formula	system	functional	remark	result
indium(III) phosphide	chromium-for-indium substitution (Cr$_{\mathrm{In}}$)	DD-RSH-CAM	this charge state isn't settled	nearest-neighbour Cr–P distance, charge state +1 2.42 angstrom; Cr off-site displacement, q = +1 0.11 angstrom; nearest-neighbour Cr–P distance, charge state 0 2.41 angstrom; Cr off-site displacement, q = 0 0.06 angstrom; nearest-neighbour Cr–P distance, charge state -1 2.45 angstrom; Cr off-site displacement, q = -1 0.03 angstrom
gallium(III) phosphide	chromium interstitial (Cr$_{\mathrm{i}}$)	r2SCAN	-	nearest-neighbour Cr–P distance, charge state +2 2.37 angstrom; nearest-neighbour Cr–P distance, charge state 0 2.33 angstrom; nearest-neighbour Cr–P distance, charge state -1 2.33 angstrom